Computed values

At the HSE level, BeMg2Te4Zn (Pc, monoclinic) shows a theoretical minimum direct band gap of 3.18 eV.